Within HSE06-D3(BJ) on r²SCAN+rVV10 geometries, one H2 molecule on free-standing monolayer 1H-WS2 with a vacancy of one W and three of its S neighbours (cut from the upper face) (remark: r2SCAN+rVV10 missed its lab check on the few such cases measured; the defect has reconstructed, with an atom moved to another site; one such state, which may not be the lowest) is found to have a dissociative adsorption energy E_ads,diss, referenced to the gas-phase molecule of -0.37 eV.
Within HSE06, gallium-site zirconium complexed with oxygen-site nitrogen in beta-gallium sesquioxide (C2/m) (in its lowest form at each charge) (remark: the pair may not be bound; the supercell may bias an open shell's anisotropy; not checked against measurements) is found to have a CTL (+2/+1) referenced to the valence band edge, cell volume changed hydrostatically by -1.5% of 1.394 eV, a CTL (+2/+1) referenced to the valence band edge, cell volume changed hydrostatically by +1.5% of 1.411 eV, a Fermi level above E_V at which the stable charge state changes between +2 and +1, with -2% biaxial strain in the (001) plane of 1.126 eV, a Fermi level above E_V at which the stable charge state changes between +2 and +1, with +2% biaxial strain in the (001) plane of 1.546 eV, a Fermi level above E_V at which the stable charge state changes between +2 and +1, at -1% strain under uniaxial stress along [100] of 1.325 eV and a Fermi level above E_V at which the stable charge state changes between +2 and +1, at +1% strain under uniaxial stress along [100] of 1.474 eV.
Sr-substituted R3m InGaZnO4 (Zn-site fraction 6.25%, dopant density 7.7×10²⁰ cm⁻³) (crystal with Ga and Zn in separate layers, periodic array of neutral dopants, at the undoped r2SCAN lattice, site symmetry m, no spin-orbit coupling) was studied in TASK on r²SCAN geometries (remark: not checked against measurements), where its VBM energy of the doped crystal relative to the pristine VBM, after alignment at the host cores equals -0.034 eV, its unfolded weight at the valence band edge E_v equals 90 %, its VBM weight on Sr equals 0.3 %, its ΔE_CBM (doped minus undoped, host cores aligned) equals 0.049 eV, its retained spectral weight at the conduction band minimum (CBM) equals 97 % and its Sr share of the CB edge equals 0.2 %.
the (100) surface of rutile (P42/mnm) GeO2 (with water at a chemical potential of -1.0 eV from a free molecule's energy at 0 K, lowest termination found) was studied in r²SCAN+rVV10 (remark: this method missed its lab check), where its specific surface energy equals 1.17 J m⁻².
An O atom (bonded to 1 Ga and 2 Zn; to 1 Ga and 3 Zn without the defect; 3.51 Å from the defect) at an O vacancy with one H 4.2 Å away (charge -1; as H on metal; the missing O was bonded to 4 Zn; the metals nearest to the vacant site are Zn at 1.5 Å, Zn at 1.7 Å, In at 2.1 Å, Zn at 2.7 Å and Zn at 3.3 Å) in amorphous In-Ga-Zn oxide (In:Ga:Zn = 1:1:4) was studied in HSE06 on r²SCAN geometries (remark: such values missed their lab check; a learned potential made the glass; it may ionize in a larger cell; metals trap two of the electrons, and in HSE06 such forms are almost never as stable as charge +1), where its ¹⁷O NMR quadrupolar coupling parameter C_Q equals 4.06 MHz.
cluster of 4 Fe atoms on freestanding single-layer MoS2 with one S vacancy per 16 top-layer S sites (lowest form found, unreacted with the surface) was studied in HSE06+D3(BJ)//r²SCAN+rVV10 (remark: the same calculation in r2SCAN+rVV10 missed its lab check; rests on an intact structure that is metastable against reacting with the surface), where its E_b/n relative to isolated gas-phase atoms (positive = bound) equals 2.65 eV.
MoBr3 adsorbed on Si-terminated Mo5Si3(110) was studied in rev-vdW-DF2, where its minimum bond length from adsorbed-species molybdenum to surface silicon equals 2.44 Å, its shortest bond from adsorbate Mo to surface Mo equals 2.95 Å, its minimum bond length from adsorbed-species bromine to surface molybdenum equals 2.61 Å and its largest Mo-Br bond length inside the adsorbate equals 2.86 Å.
Randomly distributed Sn_Ru substitutional defects in elemental ruthenium (Ru) (P6_3/mmc) (12.0 per 100 lattice sites, atoms at rest, averaged over directions) was studied in PBEsol + Kubo-Greenwood, where its residual resistivity ρ_0 equals 85.5 micro-ohm cm and its ratio of residual resistivity ρ_0 to defect content equals 7.1 μΩ cm per % of sites.
Hafnium-site barium in monoclinic hafnium(IV) oxide was studied in DD-RSH-CAM, where its d_min(Ba–O), q = +2 equals 2.35 Å, its off-center displacement of Ba (charge state +2) equals 0.69 Å and its off-center displacement of Ba (charge state 0) equals 0.51 Å.
Within LDA, rutile TiO2 with 1 Er for Ti and 1 F for O in 8 formula units (lowest arrangement found, stress-free, space group Cm, the ideal rutile cell's axes a ≤ b) (remark: not checked against measurements; functionals disagree on how polar it is; the cell is polar, so this may be a frozen ferroelectric's response; undoped rutile TiO2 comes out much too soft; includes local shifts around the defects) is found to have an ionic contribution to the polarization based on formal charges of 9.0 μC cm⁻².
An O atom (of a hydroxyl; neighbours Zn at 1.91 Å (which has 4 O), In at 2.30 Å (6 O); H at 0.976 Å; 0.98 Å from the defect) at interstitial H (charge +1; as a hydroxyl; nearest metals Zn at 2.4 Å, In at 2.6 Å, In at 2.8 Å, In at 2.9 Å and In at 3.0 Å) in amorphous In-Zn oxide (In:Zn = 2:1) (1 eV broadening, energy scale calibrated to ZnO's measured peak) was studied in r²SCAN with a full core hole (remark: not checked against measurements; a learned potential made the glass; the structure isn't a minimum in HSE06), where its O K-edge XANES peak height (absolute cross section, peak 1 of 2) equals 1.36 Mb and its absolute height of the 2nd of 2 peaks in the oxygen K-edge absorption spectrum equals 0.77 Mb.
Sb migration by the interstitial mechanism in TiSi2 (Cmcm) (axes a < c < b) was studied in PBEsol on r²SCAN geometries (remark: not checked against measurements), where its diffusion barrier along [001] equals 2.43 eV, its activation energy for migration within the (010) plane equals 2.55 eV, its upper-bound activation energy for migration in three dimensions equals 3.86 eV and its solution energy at the highest saddle point, relative to bulk Sb equals 8.57 eV.
Within HISS, the hydrogen interstitial complexed with silicon-site arsenic in 4H-carborundum (on the quasi-cubic site of Si, net spin 1 μB at charge +1 and 0 μB at charge 0, in a metastable form at charge +1) (remark: one charge is never the lowest (negative U); such values missed their lab check) is found to have a free-to-bound emission linewidth at 0 K (electron capture in charge state +1) of 0.55 eV.
The vacancy complexed with beryllium on a lattice site in carbon (C) (Fd-3m) (charge -2, spin 1, about C3v symmetry, nucleus: C with 4 C at 1.52 to 1.56 Å, 1.52 Å from the atom with the most spin, mean of 3 alike) was studied in PBEsol on HSE06 geometries, where its isotropic ¹³C hyperfine coupling constant equals -6.40 MHz, its anisotropic ¹³C HFC A_aniso (A∥ = A_iso + 2A_aniso) equals 0.60 MHz and its Voronoi spin population of the atom equals 0.000 electrons.
β-phase Si3N4(10-10) with 4.5 nm⁻² NH2 and 4.5 nm⁻² NH, with 3.0 nm⁻² NH2 exchanged for Cl (1.32 nm² cell) was studied in RPBE//r²SCAN+rVV10, where its ΔE_vac vs. the unmodified surface (referenced to the potential deep in the slab) equals 1.06 eV.
Within PW6B95-D3(BJ)//ωB97X-D3(BJ), the product complex of the gas-phase ligand exchange SiH2(CH2CH3)(N(CH3)2) + Zn(C2H5)2 → SiH(CH2CH3)2(N(CH3)2) + ZnH(C2H5) (singlet) (remark: not checked against measurements) is found to have a relative enthalpy at 298 K (vs. separated reactants) of -64.9 kJ mol⁻¹.